crystal & symmetry & case & functional & mean C–In distance over 3 neighbors of the defect C atom in a 64-site cell with one k-point [Å] \\
\hline
zinc-blende InP & F-43m, no. 216 & phosphorus-site carbon paired with a phosphorus vacancy, charge +2, Cs symmetry & HSE06 at r²SCAN's lattice & 2.201 \\